First-principles data

## isolated Tl⁰–Bi⁰ atom pair, different orbitals for different spins, lowest state found
scalar-relativistic r2SCAN results
net number of unpaired spins (1.1 Å apart): 0.00
net number of unpaired spins (1.2 Å apart): 0.00
net number of unpaired spins (1.3 Å apart): 0.00
net number of unpaired spins (1.4 Å apart): 0.00
net number of unpaired spins (1.5 Å apart): 0.00
net number of unpaired spins (1.6 Å apart): 0.00

## isolated Ga⁰–Xe⁰ atom pair, different orbitals for different spins, lowest state found
scalar-relativistic Hartree-Fock results
remark: unlike r2SCAN's
net number of unpaired spins (0.4 Å apart): 3
net number of unpaired spins (0.7 Å apart): 1

## an isolated pair of neutral Sn and Pt atoms, lowest electronic state found, spin-unrestricted
scalar-relativistic LDA results
remark: unlike r2SCAN's
net number of unpaired spins (0.6 Å apart): 2
net number of unpaired spins (1.4 Å apart): 0.00

## isolated Br⁰–Ba⁰ atom pair, different orbitals for different spins, lowest state found
scalar-relativistic Hartree-Fock results
remark: unlike r2SCAN's
net number of unpaired spins (0.6 Å apart): 7
net number of unpaired spins (0.7 Å apart): 3
net number of unpaired spins (1 Å apart): 3
net number of unpaired spins (1.1 Å apart): 3

## isolated P⁰–Mo⁰ atom pair, different orbitals for different spins, lowest state found
scalar-relativistic Hartree-Fock results
remark: unlike r2SCAN's
net number of unpaired spins (1.1 Å apart): 3
net number of unpaired spins (1.2 Å apart): 5

## isolated Ag⁰–Re⁰ atom pair, different orbitals for different spins, lowest state found
scalar-relativistic MP2 results
remark: unlike r2SCAN's
net number of unpaired spins (1.4 Å apart): 2

## isolated Mn⁰–Os⁰ atom pair, different orbitals for different spins, lowest state found
scalar-relativistic LDA results
remark: unlike r2SCAN's
net number of unpaired spins (0.5 Å apart): 1

## free pair of neutral technetium atoms, different orbitals for different spins, lowest state found
scalar-relativistic ωB97M-V results
remark: unlike r2SCAN's
net number of unpaired spins (0.45 Å apart): 2
net number of unpaired spins (1.1 Å apart): 2